DFT results

| Crystal | Space group | Case | experiment | Theory | Result |
|---|---|---|---|---|---|
| LiO2Br | P42/ncm, no. 138 | - | - | rVV10 | computed smallest direct gap 1.435 eV |
| GaAgSe2 | P42/m, no. 84 | on the lattice of AgAlSe2 | unstrained GaAgSe2 (I-42d): band gap = 1.8 eV | r2SCAN0 | computed smallest direct gap 4.372 eV |
| Sr4N2FCl | R-3m | - | - | r²SCAN | computed smallest direct gap 2.203 eV |
| Sn5MgO6 | P4mm, no. 99 | at 1.5 GPa | - | HSE06@PBE | computed smallest direct gap 2.094 eV |
| IrTe6Br3 | R-3c, no. 167 | +1.5% uniaxial strain along [0001], other dimensions held | - | HSE06@PBE | computed smallest direct gap 1.706 eV |
| Ag2InAsS4 | I-4 | - | - | PBEsol | computed smallest direct gap 1.192 eV |
| BaAgLiSe2 | Cmme | - | - | HSE06 | computed smallest direct gap 2.338 eV; shear modulus (Hill average) 18.61 GPa; Young's modulus (Hill average) 48.51 GPa; Poisson's ratio (Hill average) 0.303; longitudinal speed of sound in a polycrystal 3.484 km/s; transverse speed of sound in a polycrystal 1.853 km/s |
| AlCr | Fd-3m, no. 227 | +3% biaxial strain in the (110) plane | - | evGW0@r2SCAN | computed smallest direct gap 0.967 eV |